Compound, Space group, System, Theory, Result
Ba6Mg7, R-3m, "neutral Ba vacancy (15-fold site), 26-atom cell, Mg-rich", r2SCAN, defect formation enthalpy ΔHf 0.97 eV
InPtSr, -, "slab model of the (001) surface, film thickness ~14 Å, plane indexed on the ordered lattice, Cu replacing the outermost Pt atoms", PBEsol, computed Eg 0.00 eV
rhombohedral ZnMn2C, "R3m, no. 160", "(11-20)-oriented surface, film 5.6 angstroms in thickness", PBEsol, magnetization M 0.98 Bohr magnetons per atom
tetragonal Mo4W5Ta, "P4/mmm, no. 123", "neutral Mo_W (site 3 of 3), supercell size: 40 atoms", TM, "near-Fermi-level density of states (DOS, window half-width ≈ 0.4 eV) 0.504 states/eV per atom"
AgS2, Pa-3, -, r2SCAN, cell length a 6.197 Å; crystal density 4.801 g cm⁻³; average nearest-neighbor distance ⟨dNN⟩ 2.221 Å; closest atom–atom distance 2.007 Å
tetragonal InPd5Sb, "P4/mmm, no. 123", "Co_Pd (12-fold site), 1 out of 20", r2SCAN, "near-Fermi-level density of states (DOS, window half-width ≈ 0.4 eV) 0.254 states/eV per atom; spin polarization ratio near the Fermi energy -3.76 %; total spin magnetic moment of the cell 1.728 μ_B; maximum spin magnetic moment on a single atom 1.981 μ_B"
cubic PbRhZrLi, "F-43m, no. 216", -, PET-OMat-S (machine-learned potential), formation enthalpy -0.51 eV/atom
CrIr3, Pm-3m, "Ta substituting for Ir, 1 in 24", PBEsol, substitution energy -0.20 eV
tetragonal MoNbO4, "I-4m2, no. 119", -, TM, "near-Fermi-level density of states (DOS, window half-width ≈ 0.4 eV) 0.278 states/eV per atom"
hexagonal ordered LaAs0.5Sb0.5, "P6_3/mmc, no. 194", "neutral V_Sb, supercell size: 32 atoms", rev-vdW-DF2, "near-Fermi-level density of states (DOS, window half-width ≈ 0.4 eV) 0.423 states/eV per atom"
WVNbTa, -, "slab model of the (110) surface, ~11 Å thick, outermost Nb replaced by Hf", rev-vdW-DF2, work function Φ 4.74 eV
rhombohedral NiCo3As3S5, "R3, no. 146", "neutral V_S (site 2 of 3), supercell size: 24 atoms", HSE06, "near-Fermi-level density of states (DOS, window half-width ≈ 0.4 eV) 0.345 states/eV per atom"